{"compound": "RbKTeSe2", "space_group": "P21/c", "method": "at 0 K, the Pockels tensor", "maximum rij^S [pm/V]": 0.00, "largest clamped electro-optic figure of merit n³r/ε with ε along the field [pm/V]": 0.00, "constant-strain EO figure of merit n³r in the most favorable direction [pm/V]": 0.0}
{"compound": "PrPd4Ag5", "space_group": "P4/mmm", "method": "DFT (r2SCAN)", "ρ(300 K) [micro-ohm cm]": 8.4}
{"compound": "CsCuZrSe3", "space_group": "Cmcm", "system": "gap: own, wavelength: 589, thickness: 500", "method": "r2SCAN+rVV10 with independent particles and r2SCAN+rVV10's gap, at long wavelengths", "long-wavelength refractive index (IPA)": 3.06, "IPA birefringence Δn(0) in the static limit": 0.740}
{"compound": "LiBa4Sb3O12", "space_group": "Im-3m", "method": "DFT (r2SCAN)", "ΔHf [eV atom⁻¹]": -2.38}
{"compound": "CrSeCl", "space_group": "Pmmn", "method": "r2SCAN+rVV10", "energy separation between the highest and second-highest valence bands at the VBM k-point [eV]": 0.32, "smallest splitting between the lowest and next conduction bands near the conduction band minimum [eV]": 0.00, "smallest separation ΔE_min to the next band for near-edge hole states [eV]": 0.25}
{"compound": "BeSb2", "space_group": "P-3m1", "method": "r2SCAN+rVV10", "volume per atom [Å³/atom]": 25.8}
{"compound": "LiCuO2", "space_group": "C2/m", "system": "temperature: 300", "method": "Boltzmann equation in PET-OMAD (on a structure that the potential relaxed and DFT didn't)", "MLIP-BTE ⟨κ_lat⟩ at 300 K [W m⁻¹ K⁻¹]": 13.00, "lattice contribution to the thermal conductivity at 300 K, maximum over all directions (Boltzmann transport, machine-learnt potential) [W m⁻¹ K⁻¹]": 28.10, "lowest directional lattice thermal conductivity at 300 K from the Boltzmann transport equation with a machine-learning interatomic potential [W m⁻¹ K⁻¹]": 4.80, "κL anisotropy (max/min) at 300 K from the phonon BTE with an ML potential": 5.82, "MLIP-BTE average κ_lat at 300 K with no isotope scattering [W m⁻¹ K⁻¹]": 13.20, "MLIP-BTE average phonon linewidth normalized by frequency at 300 K [%]": 4.1}
{"compound": "Pd4Ga3Si", "space_group": "R3", "method": "anisotropic Eliashberg theory in PBEsol", "Tc (aniso. Eliashberg) [K]": 0.0}